First-principles data

Crystal	Symmetry	Case	Theory	Remark	Result
(112̄0)-oriented NaCd₄As₃ surface	R3̄m, rhombohedral	t_film = 11.1 Å	GGA-PBEsol	-	work function φ 4.4 eV
AlB2-type ScB₂	P6/mmm, hexagonal	substitutional Ru on the Sc site, 1 out of 8	TM	doubtful: it includes the strain energy of another functional's geometry	ΔE_sub 1.0 eV